Calculated properties

According to a mean-field microkinetic model on rev-vdW-DF2 (worse than guessing on published processes), thermal ALD of Rh on Rh(111) from Rh(hfac)(CO)2, then CH3CH2I, then H2 (doses: 10 Pa for 2 s then 100 Pa for 10 s then 100 Pa for 10 s, with 5 s purges, hfac: hexafluoroacetylacetonate) (remark: this model missed its lab check; the model has no sink for the precursor's carbon, so any that stays limits growth; by-products leave only because the model's crowding weakens their binding; self-limited growth) has a net Rh deposition per ALD cycle at 200 °C of 2.7 atoms/nm² and a net Rh deposition per ALD cycle at 300 °C of 3.5 atoms/nm².